Computed values

[HSE06 on r2SCAN geometries] amorphous 5:1:3 indium-gallium-zinc oxide, interstitial H (charge 0; as H on metal; nearest metals Zn at 1.7 Å, In at 2.7 Å, In at 2.9 Å, Zn at 2.9 Å and In at 3.5 Å) (remark: not checked against measurements; a learned potential made the glass; the structure isn't a minimum in HSE06; this form is never the stable one in HSE06): standard deviation of the whole ESR pattern from In, Ga and H hyperfine splittings = 21.9 mT, standard deviation of the whole ESR pattern from In, Ga and H hyperfine splittings (without the nucleus that adds most) = 10.3 mT, participation ratio of the spin (as a share of a cell of about 170 atoms) = 0.028
[r2SCAN+rVV10] Al0.75Sc0.25N:Ca (layered hexagonal, planarity enforced, Ca = 18.8% of cations, compensating V_N = 6.25% of N sites), zero stress, one Al27Sc12Ca9N45 special quasirandom structure (SQS) (remark: not checked against measurements): energy relative to the wurtzite phase = 26.2 meV per formula unit